* freestanding (011)-oriented monoclinic Hf₀.₅Zr₀.₅O₂ (P21/c) thin film with a thickness of 8 cation layers, alternating planes of hafnium and zirconium, uptake of 2 H₂O per 38 Å² cell on each face: r2SCAN+rVV10 (remark: not checked against measurements; sensitive to the arrangement of H) cation layer 7–8 spacing change vs. bulk (layer 1 on the higher-E_vac side) 1.0 %